- amorphous InGaZnO_x (In/Ga/Zn molar ratio 3/2/1), O atom (bonded to 2 In and 1 Zn; 3.65 Å from the defect) at interstitial H (charge -1; as a hydroxyl; nearest metals In at 2.6 Å, In at 2.7 Å, In at 2.9 Å, In at 2.9 Å and Ga at 3.2 Å): HSE06 on r2SCAN geometries (remark: such values missed their lab check; a learned potential made the glass; it may ionize in a larger cell; metals trap two of the electrons, and in HSE06 such forms are almost never as stable as charge +1; the sign means little, as η is near 1) quadrupole coupling C_Q of ¹⁷O -4.35 MHz
- amorphous InGaZnO4 (cooled at 270 K/ps), O atom (bonded to 3 Ga; 3.04 Å from the defect) at an O vacancy holding two H (charge 0; as two H on metals; the missing O was bonded to 3 Zn; nearest metals Zn at 1.6 Å, Zn at 2.1 Å, Zn at 2.3 Å, Zn at 3.1 Å and In at 3.7 Å): LAK on r2SCAN geometries (remark: such values missed their lab check; a learned potential made the glass) quadrupole coupling C_Q of ¹⁷O 4.99 MHz
- non-crystalline In-Ga oxide of metal composition In:Ga = 1:2, O atom (bonded to 1 In and 2 Ga; 1.80 Å from the defect) at interstitial H (charge +1; as a hydroxyl; nearest metals Ga at 2.3 Å, In at 2.5 Å, In at 2.5 Å, Ga at 2.7 Å and Ga at 2.9 Å): LAK on r2SCAN geometries (remark: such values missed their lab check; a learned potential made the glass) quadrupole coupling C_Q of ¹⁷O -4.41 MHz
- amorphous InGaZnO_x (In/Ga/Zn molar ratio 4/2/3), O atom (bonded to 4 In; 3.71 Å from the defect) at an O vacancy holding one H (charge +1; as H on metal; the missing O was bonded to 2 In and 2 Zn; nearest metals Zn at 1.8 Å, Zn at 1.9 Å, In at 2.0 Å, In at 2.6 Å and In at 3.7 Å): LAK on r2SCAN geometries (remark: such values missed their lab check; a learned potential made the glass) quadrupole coupling C_Q of ¹⁷O 2.91 MHz
- amorphous InGaZnO_x (In/Ga/Zn molar ratio 2/2/1), O atom (bonded to 1 In, 2 Ga and 1 Zn; 3.52 Å from the defect) at interstitial H (charge +1; as a hydroxyl; nearest metals Ga at 2.4 Å, Zn at 2.6 Å, In at 2.7 Å, Ga at 2.8 Å and In at 2.9 Å): LAK on r2SCAN geometries (remark: such values missed their lab check; a learned potential made the glass) quadrupole coupling C_Q of ¹⁷O -2.36 MHz
- non-crystalline In-Ga oxide of metal composition In:Ga = 1:5, O atom (bonded to 1 In and 3 Ga at 1.86 to 2.54 Å), non-defective cell, melt-quench realization 2: r2SCAN with semicore states (remark: such values missed their lab check; a learned potential made the glass) quadrupole coupling C_Q of ¹⁷O -2.22 MHz
- amorphous InGaZnO_x (In/Ga/Zn molar ratio 1/3/2), O atom (bonded to 2 Ga and 1 Zn; 3.00 Å from the defect) at interstitial H (charge -1; as H on metal; nearest metals Ga at 1.5 Å, Zn at 2.5 Å, In at 2.5 Å, Ga at 3.0 Å and Zn at 3.4 Å): DFT (r2SCAN) (remark: such values missed their lab check; a learned potential made the glass; usually not the lowest form at this charge) quadrupole coupling C_Q of ¹⁷O 4.84 MHz, field-gradient asymmetry η 0.75
- amorphous InGaZnO_x (In/Ga/Zn molar ratio 5/1/6), O atom (bonded to 2 In and 2 Zn at 2.06 to 2.14 Å), non-defective cell, melt-quench realization 1: r2SCAN with semicore states (remark: such values missed their lab check; a learned potential made the glass) quadrupole coupling C_Q of ¹⁷O -2.79 MHz
- non-crystalline In-Ga oxide of metal composition In:Ga = 1:1, O atom (bonded to 1 In and 3 Ga at 1.88 to 2.33 Å), non-defective cell, melt-quench realization 4: DFT (r2SCAN) (remark: such values missed their lab check; a learned potential made the glass; the sign means little, as η is near 1) quadrupole coupling C_Q of ¹⁷O -3.20 MHz, field-gradient asymmetry η 0.98
- non-crystalline In-Zn oxide of metal composition In:Zn = 1:1, O atom (bonded to 2 In and 2 Zn; 2.80 Å from the defect) at interstitial H (charge +1; as a hydroxyl; nearest metals Zn at 2.2 Å, Zn at 2.3 Å, In at 2.4 Å, Zn at 2.8 Å and In at 2.9 Å): LAK on r2SCAN geometries (remark: such values missed their lab check; a learned potential made the glass) quadrupole coupling C_Q of ¹⁷O 3.18 MHz
- amorphous In-Ga-Zn oxide (In:Ga:Zn = 2:1:3), O atom (bonded to 1 In and 3 Zn; 3.16 Å from the defect) at an O vacancy (charge +2; the missing O was bonded to 1 In, 1 Ga and 2 Zn; nearest metals Zn at 1.8 Å, In at 2.1 Å, Zn at 2.5 Å, Ga at 2.7 Å and Zn at 3.1 Å): LAK on r2SCAN geometries (remark: such values missed their lab check; a learned potential made the glass; includes a lasting rearrangement of the glass) quadrupole coupling C_Q of ¹⁷O 2.77 MHz
- amorphous InGaZnO_x (In/Ga/Zn molar ratio 3/1/2), O atom (bonded to 2 In and 1 Ga; 3.39 Å from the defect) at an O vacancy (charge +2; the missing O was bonded to 1 In and 3 Zn; nearest metals Zn at 2.2 Å, In at 2.3 Å, Zn at 2.5 Å, Zn at 2.5 Å and Zn at 3.4 Å): DFT (r2SCAN) (remark: such values missed their lab check; a learned potential made the glass) quadrupole coupling C_Q of ¹⁷O 5.10 MHz, field-gradient asymmetry η 0.17